Calculated properties

Task: estimate the HSE06 ΔSCF result for a Hf atom (bonded to 5 O at 1.97 to 2.29 Å; 1.9 Å from the defect's centre; 1.1 Å into the monoclinic HfO2 from the interface) at an O vacancy (charge +1; spin moment 1 μB; 0.7 Å into the monoclinic HfO2 from the interface) in a stack of HfO2 (monoclinic, (001) orientation) on SiO2 (amorphous) (remark: atoms' shifts narrowly missed their lab check; one small model of the interface; the mean of any spin-split line; the frozen core made Hf's shifts 21% too large in test molecules).
Answer: ΔBE of Hf 4f (reference: mean line inside monoclinic HfO2, defect absent) 0.15 eV